Calculated properties

NiLa2Ba2As4 (P21/m, monoclinic) was studied in r²SCAN, where its volume equals 30 Å³ per atom. KBa2SrCrTiRu2O12 (Cmme) was studied in r²SCAN+U, where its volume equals 12 Å³ per atom. Within HSE06, TiIn2MgNa4Se2S6 (C2/m, monoclinic) is found to have a volume of 21 Å³ per atom. Within r²SCAN+rVV10, Ta2SiO7 (C2, monoclinic) is found to have a volume of 12 Å³ per atom. Within GGA-PBEsol, Ga2ZnS4 (Fd-3m, cubic) is found to have a volume of 18 Å³ per atom. Ga3Ge2 (C2/c, monoclinic) was studied in r²SCAN, where its volume equals 21 Å³ per atom. Within r²SCAN+U, ScB3O6 (P63/mmc, hexagonal) is found to have a volume of 14 Å³ per atom. BaMg3O4 (P63/mmc) was studied in r²SCAN, where its volume equals 12 Å³ per atom. Within r²SCAN, SnBaSb2S6 (R-3, rhombohedral) is found to have a volume of 27 Å³ per atom. Within r²SCAN+U, Sr3Ca5Mn8O24 (Pmc21) is found to have a volume of 11 Å³ per atom. Zn4Ta2N (P2/m, monoclinic) was studied in r²SCAN, where its volume equals 14 Å³ per atom. Within r²SCAN+U, V6Fe4Ca3O24 (P-1, triclinic) is found to have a volume of 13 Å³ per atom. Ir27Ni18PaTh8 (Amm2, orthorhombic) was studied in r²SCAN, where its volume equals 16 Å³ per atom. Within r²SCAN+rVV10, Ag2Pb2O3 (I4/mmm) is found to have a volume of 19 Å³ per atom. Within r²SCAN, GaTiN (R-3m) is found to have a volume of 14 Å³ per atom. Within r²SCAN+rVV10, TaCuF8 (Immm, orthorhombic) is found to have a volume of 13 Å³ per atom.